[r²SCAN] LaCr4Cu3O12 in Im-3, N substituting for O, 1 in 24 (remark: doubtful): substitution energy = 3.53 eV
[revTPSS] Nb3Mn2Ru in P4/mmm, W substituting for Nb (next to 8 Mn and 6 Nb), 1 in 12 (remark: doubtful: it includes the strain energy of another functional's geometry): substitution energy = 0.69 eV
[r²SCAN+rVV10] CdMn2Br6, S substitutional on Br in a sheet, site fraction 1/24: substitution energy = 1.74 eV
[MACE-MPA-0 (machine-learned potential)] CrTiTaC3 in Cm, Mn substituting for Cr (site 2 of 2), 1 in 4 (remark: doubtful): substitution energy = 0.74 eV